Computed values

a mean-field microkinetic model on rev-vdW-DF2 (worse than guessing on published processes) predicts that thermal ALD of Co on Co(0001) from CoCl2, then CH3CH(CH3)OH (doses: 10 Pa for 2 s then 100 Pa for 10 s, with 5 s purges) (remark: this model missed its lab check; growth may be false or begin too cold, as the functionals may put it too far downhill; may miss an oxide, with no Hubbard U; no growth of Co, with solid CoCl2 favoured; growth may be false, as a reactant would probably just condense) has a net Co growth per cycle (200 °C) of 0.00 atoms/nm².